DFT results

* MgZrO3 [P4mm]: DFT (LDA) (remark: doubtful: it relaxed to a cell whose proportions differ from the given one's by over 8%) electron effective mass 0.42 m_e
* NaI [Fm-3m], +0.5% biaxial strain in the (111) plane: DFT (PBEsol) computed band gap 3.6 eV [expt.: unstrained NaI (Fm-3m): band gap = 5.89 eV]